DFT results

Calculations on the reaction O-H* + SiMe3(NEt2) → O-SiMe3* + HNEt2 (SiMe3(NEt2) = (diethylamino)trimethylsilane) on a-SiO2 with a surface OH coverage of 4.1 per nm² (1.45 nm² cell) with HSE06-D3(BJ)//r²SCAN+rVV10 (remark: r2SCAN+rVV10 missed its lab check on barriers; one patch of a glass that a learned potential made; the adsorbed and transition states count from slightly different forms of the surface; the reference surface relaxed to a lower form; the slab has a lower form) yield an activation barrier (from the adsorbed state) of 0.43 eV.
With RPBE//r²SCAN+rVV10, we obtain for the reaction Si3H8(g) → Si3H7* + H* (dissociative adsorption) at two bonded surface atoms (bare Si and bare Si) on otherwise hydrogen-terminated Si(110) surface (1.25 nm² cell) (remark: r2SCAN+rVV10 missed its lab check on barriers) an activation barrier (from the adsorbed state) of 0.36 eV, a transition-state energy (relative to the separated reactants) of 0.60 eV, a reverse barrier of 2.07 eV and an overall barrier (largest rise from any state to a later one) of 0.60 eV.